DFT results

Q: What does LDA give for Sc4CS3 (I4/mmm)?
A: The density of electronic states g(E) within roughly 0.4 eV on either side of the Fermi level is 0.358 states/eV per atom.

Q: What does GGA-PBEsol give for an O$_{\mathrm{i}}^{0}$ center in La3 Pd4 (#148) (Pd-rich environment, 28 atoms per supercell)?
A: The formation energy E$_f$ is -3.55 eV.

Task: estimate the BEEF-vdW result for a (001) slab of B1 Pd2 (#58) (d$_{slab}$ = 6.2 Å) (remark: doubtful: it includes the strain energy of another functional's geometry).
Answer: surface energy per unit area 1.84 J/m²

Task: estimate the r²SCAN+SOC result for a V$_{\mathrm{Al}}^{0}$ center (next to 11 Al and 1 In) in Al8 In1 (#139) (Al-rich environment, 27 atoms per supercell) (remark: doubtful).
Answer: formation energy E$_f$ 0.43 eV

Q: What does r²SCAN give for a P$_{\mathrm{Se}}$ center in ordered Mg$_{0.25}$Cd$_{0.75}$Se (#215) (1 out of 16)?
A: The unit cell dimension a is 6.073 Å, the mean dopant-site bond length (CN = 4) is 2.504 Å and the relative change in volume per atom is -0.639 %.

Q: What does LDA (VWN) give for Ga substituting for W in WRh3 (P63/mmc) (25% Ga)?
A: The density of electronic states g(E) within roughly 0.4 eV on either side of the Fermi level is 0.775 states/eV per atom.

Task: estimate the r²SCAN result for a Na$_{\mathrm{Sr}}$ center in distrontium cuprate (#71) (1 out of 10).
Answer: energy of substitution 2.94 eV

Q: What does GGA-PBEsol give for Pb substituting for Bi (5-fold site) in Ba2Ag4Bi3Sb (C222) (1 in 9)?
A: The energy of substitution is 0.51 eV.

Q: What does HSE06 give for a V$_{\mathrm{Se}}^{0}$ center (site 3 of 4) in Cr1 Rb1 Se4 Sn1 (#6) (28-atom cell, μ$_i$ = μ$_i$(pure element)) (remark: doubtful: it includes the strain energy of another functional's geometry)?
A: The formation energy E$_f$ is 2.36 eV.

Task: estimate the HSE06 result for a Zr$_{\mathrm{Y}}$ center in Cu2 O4 Y1 (#88) (1 out of 4).
Answer: density of electronic states g(E) within roughly 0.4 eV on either side of the Fermi level 0.080 states/eV per atom, spin polarisation in the vicinity of the Fermi level 99.94 %, total magnetization of the cell 5 Bohr magnetons and maximum local spin moment 0.673 Bohr magnetons

Task: estimate the GGA-PBEsol result for Ca1 Cr2 Se4 (#10).
Answer: maximum local spin moment 2.937 Bohr magnetons

Q: What does HSE06 give for a C$_{\mathrm{Se}}$ center in chalcopyrite silver aluminum diselenide (#122) (1 out of 16)?
A: The computed largest gap near E$_F$ is 1.415 eV and the computed electronic gap between occupied and empty levels is 0.755 eV.
Measurements on undoped AgAlSe2 (chalcopyrite, I-42d) find a band gap of 2.55 eV.

Q: What does GGA-PBEsol give for a Ni$_{\mathrm{Mn}}$ center in C2 Ga2 Mn1 V3 (#156) (1 out of 4)?
A: The density of electronic states g(E) within roughly 0.4 eV on either side of the Fermi level is 0.641 states/eV per atom, the spin polarisation in the vicinity of the Fermi level is 4.45 %, the total magnetization of the cell is 3.553 Bohr magnetons and the maximum local spin moment is 1.054 Bohr magnetons.

Task: estimate the HSE06 result for a S$_{\mathrm{Sb}}$ center in As5 In7 Sb2 (#12) (1 out of 4).
Answer: energy of substitution -1.53 eV

Q: What does r²SCAN give for a (010) slab of C4 Hf5 N1 (#71) (d$_{slab}$ = 9.2 Å)?
A: The density of electronic states g(E) within roughly 0.2 eV on either side of the Fermi level is 0.182 states/eV per atom.

Q: What does r²SCAN give for a film, in (110) orientation, of As1 Sn3 Te2 (~12 Å thick, indexed on the ordered crystal's axes, outermost Sn replaced by Pb)?
A: The workfunction is 4.29 eV.

Task: estimate the WC result for Sn substituting for Ga in GaVO4 (Cmcm) (1 in 6).
Answer: total magnetization of the cell 0.999 Bohr magnetons and maximum local spin moment 0.193 Bohr magnetons

Task: estimate the MACE-MPA-0 (machine-learned potential) result for O12 Re3 U1 (#229) (remark: doubtful: the cell and its end members may not have kept one structure).
Answer: mixing energy relative to UO$_3$ and ReO$_3$ in the Pm-3m structure 79.53 meV per atom

Q: What does EAM (force field) give for NiCuAl3 (R3m) (remark: doubtful: it relaxed to a cell whose proportions differ from the given one's by over 8%; without LO-TO splitting)?
A: The ω$_{max}$(Γ) is 290 1/cm.

Q: What does HSE06 give for a Cu$_{\mathrm{Co}}$ center (site 5 of 6) in Co6 Ni1 Pd1 (#156) (16.7% Cu-doped)?
A: The density of electronic states g(E) within roughly 0.4 eV on either side of the Fermi level is 0.331 states/eV per atom, the spin polarisation in the vicinity of the Fermi level is -29.43 %, the total magnetization of the cell is 11.32 Bohr magnetons and the maximum local spin moment is 2.235 Bohr magnetons.

Q: What does GGA-PBEsol give for the (010) surface of Al5P2As2Sb (Cm) (6.0 Å film)?
A: The ionization potential is 5.38 eV.

Q: What does GGA-PBEsol give for FeCo2Ni2 (R-3m)?
A: The heat of formation is 0.00 eV per atom.

Task: estimate the r²SCAN result for a neutral Te vacancy in Hf3Te (P1) (32-atom cell).
Answer: density of electronic states g(E) within roughly 0.4 eV on either side of the Fermi level 0.662 states/eV per atom

Task: estimate the r²SCAN result for a Si$_{\mathrm{i}}^{0}$ center in Ge7 Si5 (#6) (24-site supercell).
Answer: computed electronic gap between occupied and empty levels 0.000 eV